First-principles data

Q: What does r²SCAN+U+rVV10 shifted to the HSE06 gap give for Cs2CaCrBr6 [C2/m]?
A: The onset of direct absorption at 1 per μm is 2.96 eV, the theoretical onset above band gap is 0.07 eV, the onset of direct absorption at 10 per μm is 6.27 eV, the direct absorption at 589 nm is 0.00 per μm and the efficiency of an ideal solar cell 0.5 μm thick by direct absorption is 2.3 %.